Q: What does MVS give for triclinic C14H16N2O6 (space group P-1) (under 4 GPa pressure)?
A: The calculated smallest direct gap is 2.054 eV.

Task: estimate the PBEsol+DMFT result for monoclinic HgCuF5 (space group C2/m).
Answer: largest lasting moment of a d shell in the paramagnet 1.840 μB and largest instantaneous moment of a d shell 1.879 μB

Task: estimate the HSE06+D3 result for orthorhombic carbon tetrachloride (space group Cmc21).
Answer: lattice constant a 9.760 Å, lattice constant b 9.856 Å, lattice constant c 5.980 Å, density 1.776 g/cm³ and mean distance to the nearest neighbour 1.757 Å

Q: What does HSE06 give for tetragonal Pd2Pt5Cd (space group I4/mmm)?
A: The calculated band gap is 0.00 eV.